- Ho2Sb5 (P2_1/m): r2SCAN+rVV10 total DOS at the Fermi energy calculated with SOC 0.25 per eV per atom
- La7Hf (Fm-3m): r2SCAN total DOS at the Fermi energy calculated with SOC 1.63 per eV per atom, cohesive energy E_c including the spin-orbit interaction 3.99 eV/atom
- CaPuPd2P2 (P-3m1): r2SCAN total DOS at the Fermi energy calculated with SOC 0.61 per eV per atom
- PuRhHg (Cmcm): r2SCAN total DOS at the Fermi energy calculated with SOC 1.18 per eV per atom
- La6TeSe3S2 (C2/m): r2SCAN+rVV10 total DOS at the Fermi energy calculated with SOC 0.58 per eV per atom
- KIr2O2Cl6 (Immm): r2SCAN+rVV10 total DOS at the Fermi energy calculated with SOC 0.20 per eV per atom, cohesive energy E_c including the spin-orbit interaction 3.59 eV/atom
- Fe2WSi (P4/mmm): r2SCAN total DOS at the Fermi energy calculated with SOC 0.25 per eV per atom, cohesive energy E_c including the spin-orbit interaction 5.40 eV/atom
- Pd2PtAg (R3m): r2SCAN total DOS at the Fermi energy calculated with SOC 1.08 per eV per atom
- Tl-2212 (TBCCO-2212): r2SCAN total DOS at the Fermi energy calculated with SOC 0.08 per eV per atom
- MgTi2Co2Ir2Al (P-4m2): r2SCAN total DOS at the Fermi energy calculated with SOC 0.30 per eV per atom, cohesive energy E_c including the spin-orbit interaction 5.29 eV/atom
- NiAgSn6 (R-3): r2SCAN total DOS at the Fermi energy calculated with SOC 0.41 per eV per atom
- MgPd4Pt (Cmmm): r2SCAN total DOS at the Fermi energy calculated with SOC 1.04 per eV per atom
- HfCoPd2 (P4/mmm): r2SCAN total DOS at the Fermi energy calculated with SOC 0.31 per eV per atom
- RbAgTiTe3 (P2_1/m): r2SCAN+rVV10 total DOS at the Fermi energy calculated with SOC 0.04 per eV per atom
- α-Mn-type Zr5Re24: r2SCAN total DOS at the Fermi energy calculated with SOC 0.75 per eV per atom
- Y4GeSbSe2 (P2/m): r2SCAN+rVV10 total DOS at the Fermi energy calculated with SOC 0.23 per eV per atom
- PdAu5In2 (Pbam): r2SCAN total DOS at the Fermi energy calculated with SOC 0.34 per eV per atom
- Hf3GeP2 (Immm): r2SCAN total DOS at the Fermi energy calculated with SOC 0.35 per eV per atom
- SrNiSn (C2/m): r2SCAN total DOS at the Fermi energy calculated with SOC 0.61 per eV per atom
- PdRh2Te2 (Ibam): r2SCAN total DOS at the Fermi energy calculated with SOC 0.30 per eV per atom
- Sc2RuIr (P4/mmm): r2SCAN total DOS at the Fermi energy calculated with SOC 0.45 per eV per atom, cohesive energy E_c including the spin-orbit interaction 6.00 eV/atom
- Tl3Sc2VSe6 (C2/m): r2SCAN+rVV10 total DOS at the Fermi energy calculated with SOC 0.11 per eV per atom
- Rb3Tl3As2 (Cmcm): r2SCAN+rVV10 total DOS at the Fermi energy calculated with SOC 0.31 per eV per atom
- Au2ZnIn (P2_1/m): r2SCAN total DOS at the Fermi energy calculated with SOC 0.34 per eV per atom
- Pd6AuBi (Fm-3m): r2SCAN total DOS at the Fermi energy calculated with SOC 0.53 per eV per atom
- SrAu6Ga (R-3m): r2SCAN total DOS at the Fermi energy calculated with SOC 0.22 per eV per atom
- MnPd14Te (Amm2): r2SCAN total DOS at the Fermi energy calculated with SOC 1.15 per eV per atom
- HfZrO (P2_1/c): r2SCAN total DOS at the Fermi energy calculated with SOC 0.28 per eV per atom, cohesive energy E_c including the spin-orbit interaction 6.75 eV/atom
- Sc3PtAu2 (P4/mmm): r2SCAN total DOS at the Fermi energy calculated with SOC 0.58 per eV per atom
- CaAu4InGa2 (R-3m): r2SCAN total DOS at the Fermi energy calculated with SOC 0.37 per eV per atom
- Mg14GaBi (Amm2): r2SCAN total DOS at the Fermi energy calculated with SOC 0.34 per eV per atom
- HfRhSn (F-43m): r2SCAN total DOS at the Fermi energy calculated with SOC 1.21 per eV per atom